Computed values

[BSE on r²SCAN] NH3OF4 in #1: nitrogen K-edge XANES linear dichroic signal = 26.393 Mb, E_CBM − E_peak for the first N K-edge XANES peak (BSE) = 8.5 eV
[BSE on r²SCAN] NH4OF5 in C2: nitrogen K-edge XANES linear dichroic signal = 26.279 Mb, E_CBM − E_peak for the first N K-edge XANES peak (BSE) = 8.5 eV
[BSE on r²SCAN] NH4Br (ammonium bromide) in #215: nitrogen K-edge XANES linear dichroic signal = 0.000 Mb, E_CBM − E_peak for the first N K-edge XANES peak (BSE) = 1.0 eV
[BSE on r²SCAN] NF3 (nitrogen(III) fluoride) in #186: nitrogen K-edge XANES linear dichroic signal = 13.795 Mb, E_CBM − E_peak for the first N K-edge XANES peak (BSE) = 9.3 eV
[BSE on r²SCAN] (HF)3(NF3) in #1: nitrogen K-edge XANES linear dichroic signal = 19.109 Mb, E_CBM − E_peak for the first N K-edge XANES peak (BSE) = 9.3 eV
[BSE on r²SCAN] (HF)4(NF3) in #1: nitrogen K-edge XANES linear dichroic signal = 12.316 Mb, E_CBM − E_peak for the first N K-edge XANES peak (BSE) = 9.5 eV
[BSE on r²SCAN] (NO2)H3F4 in #1: nitrogen K-edge XANES linear dichroic signal = 23.286 Mb, E_CBM − E_peak for the first N K-edge XANES peak (BSE) = 9.6 eV
[BSE on r²SCAN] CNOF5 in #1: nitrogen K-edge XANES linear dichroic signal = 24.217 Mb, E_CBM − E_peak for the first N K-edge XANES peak (BSE) = 10 eV